CaMg14MnO16 (Pmmm) / r²SCAN+U shifted to the HSE06 gap / n_∞: 1.73 / ε_∞: 3.01 / RI at 589 nm: 1.75 / static electronic birefringence: 0.013 / birefringence value (Δn) at λ = 589 nm: 0.014 / Abbe no.: 56
Ba3SrIn4 (P4/mmm) / r2SCAN meta-GGA / plasma frequency: 0.87 eV / root mean square (RMS) electron velocity on the Fermi surface: 3.15 ×10⁵ m/s / electrical resistivity times electron MFP: 232 ×10⁻¹⁶ Ω m² / lowest Drude plasma frequency: 0.80 eV / Drude plasma energy (maximum over directions): 0.91 eV / ρλ product along the best axis: 212 ×10⁻¹⁶ Ω m²